Calculated properties

Tin incorporated on the nitrogen sublattice in β-silicon nitride (space group P6_3/m, No. 176) was studied in r2SCAN, against HSE06's band edges, where its photon energy ħω_max at the maximum of the defect emission band equals 2.22 eV and its defect capture barrier E_b (classical) equals 1.55 eV.
Within r2SCAN+rVV10, against HSE06's band edges, beryllium incorporated on the carbon sublattice in carbon dioxide phase I (remark: relaxed again to a volume 8% smaller than its try's) is found to have a photon energy ħω_max at the maximum of the defect emission band of 1.24 eV and a defect capture barrier E_b (classical) of 0.32 eV.
Within r2SCAN, against HSE06's band edges, oxygen incorporated on the fluorine sublattice in PdF2-type magnesium fluoride is found to have a photon energy ħω_max at the maximum of the defect emission band of 2.17 eV and a defect capture barrier E_b (classical) of 0.45 eV.
Nitrogen incorporated on the oxygen sublattice in Ruddlesden–Popper Sr4Ti3O10 was studied in r2SCAN, against HSE06's band edges, where its photon energy ħω_max at the maximum of the defect emission band equals 0.63 eV and its defect capture barrier E_b (classical) equals 0.08 eV.
Within r2SCAN, against HSE06's band edges, Sb on S's site in Cd5OS4 (space group I-4m2) is found to have a photon energy ħω_max at the maximum of the defect emission band of 1.03 eV and a defect capture barrier E_b (classical) of 0.76 eV.
Iron incorporated on the silver sublattice in Ag2CuAsO4 (space group P1, No. 1) was studied in r2SCAN, against HSE06's band edges, where its photon energy ħω_max at the maximum of the defect emission band equals 0.26 eV and its defect capture barrier E_b (classical) equals 0.05 eV.